| Compound | Symmetry | Functional | Principal EFG component V_zz at the Bi site [×10²¹ V/m²] | (V_xx − V_yy)/V_zz at the Bi site | abs(C_Q) for Bi [MHz] | max. NQR freq. (Bi) [MHz] | Principal EFG component V_zz at the Cl site [×10²¹ V/m²] | (V_xx − V_yy)/V_zz at the Cl site |
|---|---|---|---|---|---|---|---|---|
| BiPbLiCl6 | P-31c | r2SCAN+rVV10 | 3.07 | 0.00 | 31.3 | 5.22 | 9.36 | 0.75 |